* Al5GaN6, (10-10)-oriented film, about 9 Å thick ({11-20} on the underlying hexagonal axes), with Sc for the outermost Al: PBEsol ionisation energy 3.9 eV
* Bi6SeS2Te6, free-standing 2D crystal: PBE ionisation energy 4.7 eV
* BiSbSe2Te in #160, free-standing 2D crystal, 2 layers: revPBE+D3(BJ) ionisation energy 5.1 eV
* alpha-cristobalite SiO2(0 0 1) surface in #92, 7.0 Å film: PBEsol ionisation energy 8.1 eV [experiment: SiO2 (amorphous): ionisation energy = 9.4 eV]
* ordered Mg0.5Cd0.5Se(10-10) surface in #186, 11.2 Å film: PBE ionisation energy 5.7 eV
* ordered Si0.5Ge0.5(0 0 1) surface in #51, 22.4 Å film, hydrogen-capped: vdW-DF2 ionisation energy 4.9 eV
* BiSbSe3 in #160, free-standing 2D crystal, 1 layer: LDA ionisation energy 5.8 eV
* T2-MgAl2C2(10-11) surface, 10.5 Å film: PBEsol+D3 ionisation energy 3.6 eV
* Cs4CdAsP(11-20) surface in #160, 9.3 Å film: r2SCAN ionisation energy 2.5 eV
* Al2SeS, sheet: PBEsol (remark: doubtful) ionisation energy 6.0 eV
* monoclinic Ba2BiTaO6(0 1 0) surface, 12.2 Å film: PBE ionisation energy 5.2 eV
* LiCuClBr(11-20) surface in #156, 3.9 Å film: PBEsol ionisation energy 5.2 eV